Computed values

Within HSE06 on r2SCAN geometries, a Ga atom (bonded to 4 O; 2.91 Å from the defect) at an O vacancy (charge 0; the missing O was bonded to 2 In and 1 Ga; nearest metals Ga at 1.4 Å, In at 2.1 Å, In at 2.5 Å, Ga at 2.9 Å and Ga at 3.3 Å) in amorphous In-Ga oxide (In:Ga = 1:2) (remark: such values missed their lab check; a learned potential made the glass) is found to have a C_Q(⁷¹Ga) of -8.1 MHz.